DFT results

| Formula | System | Functional | Remark | Mixing energy relative to isostructural InGaSSe and InGaSTe sheets [meV per atom] |
|---|---|---|---|---|
| In3Ga3S3Te2Se | sheet | DFT (PBE) | doubtful: it includes the strain energy of another functional's geometry | -3.044 |